Simulation summary

When orthorhombic ZrTa$_5$Mo$_6$ (001) in Immm, orthorhombic (6.8 Å thin film) is calculated with HSE03, the density of electronic states g(E) within roughly 0.2 eV on either side of the Fermi level is 0.880 states/eV per atom. We ran GGA-PBEsol on hexagonal TiNbMo$_2$N$_4$ in P$\bar{6}$m2, hexagonal and found that its unit cell dimension a is 2.858 Å and its lattice parameter c is 11.23 Å. We ran MACE-MPA-0 (machine-learned potential) on the neutral Ru vacancy (next to 6 Ru, 7 Sc and 1 Ti) in orthorhombic Sc$_5$TiRu$_6$ in Cmmm, orthorhombic (36-atom host supercell, chemical potentials taken from the elemental phases) and found that its defect formation enthalpy ΔH$_f$ is 1.28 eV. We ran HSE on rhombohedral Lu$_8$O$_8$H$_3$F$_5$ in R3m, rhombohedral and found that its density ρ is 9.120 g/cm³, its average nearest-neighbor distance is 2.249 Å, its unit cell dimension a is 7.435 Å, its lattice parameter c is 18.55 Å, its average distance from F to its 10 nearest neighbors is 2.516 Å and its average distance from H to its 10 nearest neighbors is 2.496 Å. When tetragonal RuIr$_4$ (110) in I4/m, tetragonal (12.8 Å thin film) is calculated with optB88-vdW, the density of electronic states g(E) within roughly 0.2 eV on either side of the Fermi level is 1.103 states/eV per atom. When substitutional Gd on the Cd site in NaCl-type cadmium selenide (1 out of 16) is calculated with HSE, the cell spin magnetic moment is 7 μ_B and the largest single-site spin moment (m$_{max}$) is 7.002 μ_B. When monoclinic Pt$_7$Ag$_4$ (100) in C2/m, monoclinic (8.9 Å thin film) is calculated with HISS (remark: doubtful: it includes the strain energy of another functional's geometry), the γ$_{surf}$ is 1.35 J m-2. We ran HISS on a (101)-oriented slab of Pd$_2$AgCu$_3$ (roughly 8 Å in thickness, a {310} face of the cubic parent, outermost copper substituted with nickel) and found that its density of electronic states g(E) within roughly 0.2 eV on either side of the Fermi level is 0.189 states/eV per atom, its spin polarisation of the electronic states near the Fermi level is 0.01 % and its largest single-site spin moment (m$_{max}$) is 0.993 μ_B.